Computed values

crystal; symmetry; case; theory; gap in the paramagnetic DMFT spectral function [eV]; maximum persistent local magnetic moment along one axis in the paramagnetic state (DMFT) [Bohr magnetons]; largest single-axis instantaneous local moment from dynamical mean-field theory [Bohr magnetons]
L12 Mn3Sb; Pm-3m, no. 221; double counting: fixed, kelvin: 600; PBEsol+DMFT at 600 K with a fixed double counting, paramagnetic; 0.0; 3.40; 3.59